DFT results

DFT-r2SCAN predicts that a Ga atom (bonded to 4 O; 2.92 Å from the defect) at an O vacancy holding one H (charge +1; as H on metal; the missing O was bonded to 1 In, 1 Ga and 1 Zn; nearest metals Zn at 1.9 Å, Ga at 2.0 Å, In at 2.2 Å, Ga at 2.6 Å and Ga at 2.9 Å) in amorphous InGaZnO4 (remark: such values missed their lab check; a learned potential made the glass) has a ⁷¹Ga C_Q of -10.6 MHz and an electric field gradient asymmetry parameter of 0.36.